Calculated properties

Calculations on Cr3 Ti1 (Immm) with TM yield a volume per atom of 12 Å³ per atom.

Calculations on Au1 B2 Ir2 Sc1 (Cmmm) with PBEsol yield a density of states N(E) averaged over approximately E_F ± 0.2 eV of 0.399 states/eV per atom, a Hill shear modulus of 100.3 GPa, a Hill Young's modulus E_H of 261.2 GPa, a ν_H of 0.302, a polycrystalline longitudinal sound velocity of 5.141 km/s and a transverse wave speed c_T in a polycrystalline solid of 2.737 km/s.

Calculations on Sc2PBi (P63/mmc) (+1.5% biaxial strain in the (11-20) plane) with HSE06 yield a lowest zone-center optical phonon frequency (negative if imaginary) of 57.09 cm⁻¹.

Calculations on Ni3AuIn4 (Im-3m) with r2SCAN (remark: without LO-TO splitting) yield a highest-frequency Γ mode without LO–TO splitting of 196 cm⁻¹.

With PBEsol, we obtain for Hg6 S5 Se1 (P31m) a lowest zone-center optical phonon frequency (negative if imaginary) of 23.58 cm⁻¹, a mean κ_lat (T = 300 K) of 1.085 W/(m·K), an in-plane (⊥ c) lattice thermal conductivity at room temperature of 1.023 W/(m·K), a phonon thermal conductivity along the c-axis at room temperature of 1.208 W/(m·K) and an isotopically pure lattice thermal conductivity κ_pure at room temperature, averaged over x, y and z of 1.087 W/(m·K).

With PBEsol, we obtain for ordered MgSe₀.₅Te₀.₅ (P3m1) a lowest zone-center optical phonon frequency (negative if imaginary) of 45.31 cm⁻¹, a mean κ_lat (T = 300 K) of 7.949 W/(m·K), an in-plane (⊥ c) lattice thermal conductivity at room temperature of 8.426 W/(m·K), a phonon thermal conductivity along the c-axis at room temperature of 6.994 W/(m·K) and an isotopically pure lattice thermal conductivity κ_pure at room temperature, averaged over x, y and z of 8.269 W/(m·K).

Calculations on Se1 Sn1 Te1 (P3̄m1) ((0001) plane strained biaxially by +1.5%) with rVV10 (remark: without LO-TO splitting) yield a highest-frequency Γ mode without LO–TO splitting of 143 cm⁻¹.

With MACE-MPA-0 (machine-learned potential), we obtain for As2 Cd3 O8 (P1̄) a compression modulus of 53 GPa.